Simulation summary

F-passivated 2×1 Si(100) surface with each dimer atom capped by a single F, recoil ejection of F from the surface, one trajectory with 6.914 eV imparted along the outward normal to the topmost atom, F, held to the surface by 1 F-Si bond, 1.18 nm² surface cell at 0 K; r²SCAN molecular dynamics; restoring force on F at 6.73 fs 4.15 eV/Å; restoring force on F at 14.89 fs 3.22 eV/Å; restoring force on F at 25.39 fs 1.98 eV/Å; restoring force on F at 36.52 fs 1.15 eV/Å; restoring force on F at 52.98 fs 0.49 eV/Å; restoring force on F at 72.05 fs 0.20 eV/Å